Compound  Symmetry  Case  Functional  Wavenumber of the lowest-lying optical phonon at the Brillouin zone centre (negative if imaginary) [cm-1]
tetragonal Mg2YSi2  P4/mmm, #123  +1.6% (001) biaxial strain, out-of-plane dimension fixed  hybrid DFT (HSE06)  135.0